Calculated properties

formula & symmetry & system & theory & remark & result \\
\hline
Hf4ZrN4 & I4/m & (001) surface & RPBE & - & DFT (RPBE) adsorption energy for H* -0.36 eV; OH adsorption energy (RPBE) -1.56 eV; DFT-RPBE adsorption energy of atomic hydrogen minus that of OH 1.20 eV \\
tungsten phosphide (WP2) & No. 36 & (010) facet & r2SCAN & on (010), next to P and W & ΔE‡_diss from H2(g) (r²SCAN) 0.14 eV; r²SCAN barrier height ΔE‡ for dissociating adsorbed H2 0.45 eV; r2SCAN TS energy for H2 dissociation relative to the gas-phase molecule and clean surface 0.14 eV; r2SCAN dissociative adsorption energy of H2 (adjacent fragments) 0.06 eV \\
cesium copper oxide (CsCu6O8) & No. 71 & - & r2SCAN & - & E_f -0.73 eV atom⁻¹ \\
TlGa5(OH)6F12 & No. 2 & - & r2SCAN & - & volume 10.1 Å^3/atom \\
Ac3Ge2C12 & No. 164 & (0001) facet & r²SCAN+rVV10 & - & surface energy 0.24 J m-2 \\
LiFe7Co16Sn7P & No. 216 & - & r2SCAN & - & density 8.88 g/cm3; energy above the lowest-energy combination of other phases 71 meV atom⁻¹; atomisation energy per atom 4.34 eV atom⁻¹; N(E_F) 0.14 per eV per atom \\
Zr8CN2 & No. 12 & - & r2SCAN & - & density 6.45 g/cm3; energy above the lowest-energy combination of other phases 80 meV atom⁻¹; atomisation energy per atom 6.57 eV atom⁻¹; N(E_F) 0.43 per eV per atom \\
Cs2Ga(NH2)F4 & P21 & - & HSE06 & - & total magnetic moment per atom 0.00 μ_B/atom \\
Sr4Sb2O & No. 107 & - & HSE06 & - & calculated minimum vertical gap between the valence and conduction bands 1.71 eV \\
thallium indium nitride (TlIn7N8) & No. 156 & (10-10) facet & r²SCAN+rVV10 & - & surface energy 1.53 J m-2 \\
LiMgAlTeO6 & No. 146 & - & r2SCAN & - & volume 10.1 Å^3/atom \\
Cu6SeS2 & Fd-3m & - & r2SCAN & - & E_f -0.05 eV atom⁻¹ \\
NbOsSb & P-62m & - & r2SCAN & - & density 12.43 g/cm3; energy above the lowest-energy combination of other phases 517 meV atom⁻¹; atomisation energy per atom 5.57 eV atom⁻¹; N(E_F) 0.58 per eV per atom \\
Nb6CuTe & Pm-3 & - & r2SCAN & - & calculated band gap E_g 0.00 eV \\
scandium hafnium nitride (ScHf8N11) & No. 8 & - & r2SCAN & - & volume 11.9 Å^3/atom \\
cesium mercury carbide (Cs2Hg3C22) & No. 10 & - & r2SCAN & - & E_f -0.04 eV atom⁻¹ \\
Ni13Pd2 & P-1 & - & r2SCAN & - & incompressibility 201 GPa \\
sodium lithium magnesium telluride (NaLi5MgTe4) & No. 160 & - & r2SCAN & or more & hole effective mass in the heaviest direction 50 m₀ \\
Dy6Ni16Be7 intermetallic & No. 225 & - & r2SCAN & 4f moments left out & total magnetic moment per atom 0.00 μ_B/atom \\
scandium niobium carbide (Sc6Nb2C7) & No. 5 & (011) facet & r2SCAN & - & surface energy 1.63 J m-2 \\
lanthanum osmium boride (LaOs4B4) & No. 86 & - & r2SCAN & - & total magnetic moment per atom 0.00 μ_B/atom \\
Sr(NO3)2 & Pa-3 & (111) surface & PBEsol & - & VBM depth below vacuum 7.59 eV \\
Au2In2Sn & P63/mmc & - & r2SCAN & - & average energy of a set of vacancies 0.69 eV \\
GeOF2 & No. 62 & - & HSE06 & - & calculated minimum vertical gap between the valence and conduction bands 5.29 eV \\